PET-MAD-S 1.6 (machine-learned potential) run on La3Ru2Sn7 (P2/m), Sb on the Sn site (site 3 of 4), substituted fraction x = 1/14 finished: substitution energy E_sub = -0.14 eV
r2SCAN+D3(BJ) run on Te4O9 (R-3), I on the Te site (6-fold site), substituted fraction x = 1/8 finished: substitution energy E_sub = 3.72 eV
SevenNet-0 (machine-learned potential) run on Cu2CdSnTe4 (I-42m), Hg on the Cd site, substituted fraction x = 1/4 finished: substitution energy E_sub = 0.52 eV
PET-MAD-S 1.6 (machine-learned potential) run on dihafnium silicide (Hf2Si) (I4/mcm), Zr on the Hf site, substituted fraction x = 1/16 finished: substitution energy E_sub = -0.08 eV